HISS run on chlorine substituting for oxygen in amorphous indium gallium oxide with In:Ga = 2:1 (remark: a learned potential made the glass; not checked against measurements; only 4 of 8 sites gave a value; the sites that gave a value needn't be typical; some of the neutral vacancies are shallow in r2SCAN, and may ionise in a larger cell) finished: standard deviation over sites of the Fermi level, counted upwards from the conduction band minimum, at which the ion takes two electrons and parts into a neutral O vacancy and a distant ion (charge +1) = 0.38 eV